Formula, Symmetry, System, Functional, Remark, Result
NNb2, "P-31m, no. 162", interstitial lithium (Li_{i}) diffusion, DFT-r2SCAN, -, Bader charge of Li (at the transition state) 0.74 e; magnetic moment of Li (at the transition state) 0 μB; relaxation volume (at the transition state) 9.1 Å³; shortest Li-Nb distance (at the transition state) 2.05 Å; shortest Li-N distance (at the transition state) 2.61 Å
W, "Pm-3n, no. 223", "vacancy-mediated lithium diffusion, W-site substitutional–vacancy pair, vacancy also on the W site", DFT-r2SCAN, -, Bader charge of Li (at the transition state) 0.82 e; magnetic moment of Li (at the transition state) 0 μB; relaxation volume (at the transition state) -9.7 Å³; shortest Li-W distance (at the transition state) 2.49 Å
AlRh, "Pm-3m, no. 221", "vacancy-mediated lithium diffusion, Al-site substitutional–vacancy pair, vacancy also on the Al site", DFT-r2SCAN, -, Bader charge of Li (at the transition state) 0.85 e; magnetic moment of Li (at the transition state) 0 μB; relaxation volume (at the transition state) -1.4 Å³; shortest Li-Rh distance (at the transition state) 2.59 Å; shortest Li-Al distance (at the transition state) 2.92 Å
Li substituting for Zr in amorphous Ni50Zr50, -, mean value over the sites sampled, DFT-r2SCAN, a learned potential made the glass, Bader charge of Li 0.83 e; Bader volume of Li 3.3 Å³; magnetic moment of Li 0 μB; distance from Li to its nearest atom 2.51 Å
TaN, P-6m2, "Li migration by the vacancy mechanism, on Ta's site, paired with a vacancy of Ta", DFT-r2SCAN, a structure wasn't relaxed in its final electronic state, Bader charge of Li (in the lowest state) 0.88 e; magnetic moment of Li (in the lowest state) 0.01 μB; relaxation volume (in the lowest state) -6.7 Å³; shortest Li-N distance (in the lowest state) 2.19 Å; shortest Li-Ta distance (in the lowest state) 2.72 Å
one Li adatom on freestanding intact graphene with the in-plane lattice expanded by 2% biaxially, -, where the adatom comes to rest, r2SCAN+rVV10, -, Bader charge of Li 0.92 e; shortest Li-C distance 2.25 Å